Calculated properties

Q: What does MACE-MPA-0 (machine-learned potential) give for AlGaMgS3Se [Cm]?
A: The average volume per atom is 24 Å3/atom.

Q: What does HSE06+D3(BJ) give for O2Se [P1]?
A: The calculated E_g (direct) is 4.799 eV.

Q: What does HSE give for Ba2LaO6Ta [R-3] (under biaxial strain of -1% in the (11-20) plane) (remark: doubtful: the cells may differ in a second way, such as a distortion that only some of them made, so their differences needn't come from the stated change)?
A: The shortest Ba nearest-neighbour distance is 2.691 Å, the maximum first-shell bond length around barium is 2.762 Å and the ε_zz (z normal to the (11-20) plane) is 0.912 %.

Q: What does SevenNet-0 (machine-learned potential) give for NbRu3Si2V [R3m]?
A: The average volume per atom is 15 Å3/atom.

Q: What does HSE give for BN [P-6m2]?
A: The electron band mass is 0.75 mₑ.

Q: What does MACE-MPA-0 (machine-learned potential) give for CoMnSi2Ti [I-4m2]?
A: The G_VRH is 81.78 GPa, the VRH-averaged elastic modulus E is 211.1 GPa, the C11 is 231.3 GPa, the C12 is 133.9 GPa, the C13 is 126.8 GPa and the C33 is 276.5 GPa.

Task: estimate the GGA-PBEsol result for HfS7SeSn3 [R3m] (under biaxial strain of -0.8% in the (0001) plane).
Answer: electron band mass 0.40 mₑ

Q: What does HSE give for Cd6SSeTe8Zn4 [P1] (under biaxial strain of +1% in the (001) plane)?
A: The calculated band gap E_g is 1.6 eV.